Calculated properties

hydroxylated m-ZrO2(-111) slab with 4.5 bridge-bonded OH per nm² of surface, surface Zr atom (bonded to 7 O; 2.0 Å below the surface's top heavy atom; one of 6 alike)
functional: PBEsol ΔSCF on r2SCAN+rVV10 geometries
remark: its lab check passed, but had no case like this; less sure for a transition metal in a compound
core-level Zr 3d5/2 binding-energy shift (relative to the substrate's own line): 0.14 eV

amorphous SiO2 with 4.1 Si-CH3 per nm², Zr atom (in a molecule with no bond to the surface; bonded to 4 N) of intact adsorbed Zr(NEtMe)4, coverage 0.69 per nm²
functional: PBEsol ΔSCF on r2SCAN+rVV10 geometries
remark: not checked against measurements; one small patch, and a learned potential made the glass; less sure for a transition metal in a compound
core-level Zr 3d5/2 binding-energy shift (relative to Zr bonded to 4 N in gaseous Zr(NEtMe)4): -0.68 eV